DFT results

HSY [P63/mmc] by HSE06 -> computed lowest direct bandgap 2.901 eV